Simulation summary

film of cubic CdSe(110) on cubic Cs2TeCl6(110) by r2SCAN+rVV10 → work of separation per unit area 0.13 J/m², shortest film–substrate distance 2.79 Å, interface dipole Δ 0.65 eV
Mo(110)–tungsten carbide-type TaN(10−10) interface by r2SCAN+rVV10 → interface separation energy 3.62 J/m², W_adh (upper limit 2 × metal surface energy) 3.62 J/m², θ_c 86 degrees, separation between the metal and substrate slabs 1.84 Å
film of rock-salt PaN(100) on cubic BP(110) by r2SCAN+rVV10 (remark: this method failed a lab check: work of separation) → work of separation per unit area 2.35 J/m²
P21 Te2O5(001) on P42/mnm MgF2(101) by r2SCAN+rVV10 → work of separation per unit area 0.97 J/m², shortest film–substrate distance 2.00 Å, interface dipole Δ -0.03 eV
film of defect chalcopyrite ZnIn2Te4(100) on tetragonal AlInAs2(100) [zincblende (110)] by r2SCAN+rVV10 → work of separation per unit area 0.50 J/m², shortest film–substrate distance 2.56 Å, interface dipole Δ 0.58 eV
film of WC-type ZrTe(10-10) on hexagonal Mo2GaC(0001) by r2SCAN+rVV10 → work of separation per unit area 2.28 J/m², shortest film–substrate distance 2.69 Å, Φ(ZrTe) − Φ(Mo2GaC) -0.17 eV
film of ZrSi2-type HfGe2(010) on monoclinic Sr2B2O5(001) by r2SCAN+rVV10 (remark: this method failed a lab check: work of separation) → work of separation per unit area 1.13 J/m²
Cu(111)–baddeleyite-type ZrO2(111) interface by r2SCAN+rVV10 (remark: this method failed a lab check: a work of adhesion's change between two substrates) → interface separation energy 0.99 J/m², W_adh (upper limit 2 × metal surface energy) 0.99 J/m², θ_c 118 degrees [measured: Cu on ZrO2: work of adhesion = 0.65 J/m² (liquid metal)]